Simulation summary

Task: estimate the LDA result for the neutral Ag_i defect in rhombohedral Ag1 Sb1 Te2 [R-3m] (28 atoms per supercell).
Answer: electronic DOS in a window of about ±0.4 eV centered on the Fermi energy 0.270 states/eV per atom

Q: What does PBE give for a neutral In vacancy in Ag6InSn [P4/mmm] (32-atom cell) (remark: doubtful)?
A: The electronic DOS in a window of about ±0.4 eV centered on the Fermi energy is 0.301 states/eV per atom.

Q: What does PBE give for a sheet of Ba1 Hf1 Se6 (remark: doubtful)?
A: The electronic DOS in a window of about ±0.4 eV centered on the Fermi energy is 0.408 states/eV per atom.

Q: What does AM05 give for trigonal C3 Mo3 N1 Ti1 [P3m1]?
A: The electronic DOS in a window of about ±0.4 eV centered on the Fermi energy is 0.506 states/eV per atom.

Task: estimate the PBE result for a neutral Co-on-Hg antisite in Y3Hf3CoHg2 [Amm2] (27-atom cell).
Answer: electronic DOS in a window of about ±0.4 eV centered on the Fermi energy 1.135 states/eV per atom

Q: What does PBEsol give for a neutral Ti-on-Hf antisite in HfZr2TiN4 [I4/mmm] (32-atom cell)?
A: The electronic DOS in a window of about ±0.4 eV centered on the Fermi energy is 0.384 states/eV per atom.

Task: estimate the r2SCAN+D3(BJ) result for the neutral V_S defect in triclinic C2 Cu1 N2 S2 [P-1] (28 atoms per supercell).
Answer: electronic DOS in a window of about ±0.4 eV centered on the Fermi energy 0.268 states/eV per atom

Task: estimate the PBE result for rhombohedral Cu1 Ga1 Te2 [R-3m].
Answer: electronic DOS in a window of about ±0.4 eV centered on the Fermi energy 0.551 states/eV per atom

Task: estimate the rev-vdW-DF2 result for monoclinic ordered Zr0.5Ti0.5PtTe4 [P2/m].
Answer: electronic DOS in a window of about ±0.4 eV centered on the Fermi energy 0.428 states/eV per atom, Hill shear modulus 24.35 GPa, polycrystalline Young's modulus (Hill) 60.56 GPa and Poisson's ratio (Hill) 0.244

Q: What does LDA give for TiTaCo6 [P4/mmm]?
A: The electronic DOS in a window of about ±0.4 eV centered on the Fermi energy is 1.177 states/eV per atom.

Q: What does WC give for orthorhombic Co1 Mn1 P1 [Pnma]?
A: The electronic DOS in a window of about ±0.4 eV centered on the Fermi energy is 0.480 states/eV per atom, the spin polarisation near the Fermi level is -22.23 % and the maximum spin magnetic moment on a single atom is 2.719 Bohr magnetons.

Task: estimate the PBEsol result for the Au_Ni defect in C15b Laves phase CaMgNi4 (on 1 of 16 sublattice sites).
Answer: electronic DOS in a window of about ±0.4 eV centered on the Fermi energy 0.874 states/eV per atom

Q: What does PBEsol give for tetragonal Al6 Cu1 Pt1 [P4/mmm]?
A: The electronic DOS in a window of about ±0.4 eV centered on the Fermi energy is 0.368 states/eV per atom.

Task: estimate the optB88-vdW result for the neutral V_Ta defect in trigonal S4 Ta1 W1 [P-3m1] (48 atoms per supercell).
Answer: electronic DOS in a window of about ±0.4 eV centered on the Fermi energy 0.294 states/eV per atom

Q: What does r2SCAN give for monoclinic ordered PtGe0.375Si0.625 [Pm]?
A: The electronic DOS in a window of about ±0.4 eV centered on the Fermi energy is 0.253 states/eV per atom.

Q: What does LDA give for the F_O defect (next to 2 Co and 4 Li) in tetragonal Co1 Li1 O2 [P4/mmm] (25% F-doped)?
A: The electronic DOS in a window of about ±0.4 eV centered on the Fermi energy is 0.740 states/eV per atom, the spin polarisation near the Fermi level is -57.20 %, the total magnetization of the cell is 3 Bohr magnetons and the maximum spin magnetic moment on a single atom is 1.688 Bohr magnetons.